Computed values

[linear response in PBEsol] Sn3Y4Si (space group No. 38): electron-phonon coupling λ = 0.28
[linear response in r2SCAN] RuTc2C (space group No. 187): electron-phonon coupling λ = 0.43
[linear response in PBEsol] Cu2Ba (space group No. 191): electron-phonon coupling λ = 0.22
[linear response in PBEsol] Be2CuRh (space group No. 225): electron-phonon coupling λ = 0.31
[linear response in r2SCAN] SnMgY (space group No. 139): electron-phonon coupling λ = 0.20
[linear response in r2SCAN] AlMg2B6 (space group No. 191): electron-phonon coupling λ = 0.43
[linear response in PBEsol] TlAcLa2 (space group No. 123): electron-phonon coupling λ = 1.63
[linear response in r2SCAN] AgLi5Si2 (space group No. 115): electron-phonon coupling λ = 0.42
[linear response in PBEsol] AlZn2Ti2Li (space group No. 123): electron-phonon coupling λ = 0.29
[linear response in PBEsol] Th3LaC3N (space group No. 221): electron-phonon coupling λ = 0.57
[linear response in r2SCAN] AgLi2B (space group No. 164): electron-phonon coupling λ = 0.41
[linear response in PBEsol] KSn2Sb2 (space group R-3m): electron-phonon coupling λ = 0.90
[linear response in PBEsol] SrAgH3 (space group Pm-3m): electron-phonon coupling λ = 0.27
[linear response in PBEsol] α-thorium disilicide: electron-phonon coupling λ = 0.60
[linear response in PBEsol] Rh2BaGe2 (space group No. 139): electron-phonon coupling λ = 0.18
[linear response in PBEsol] YSbTe (space group No. 129): electron-phonon coupling λ = 0.41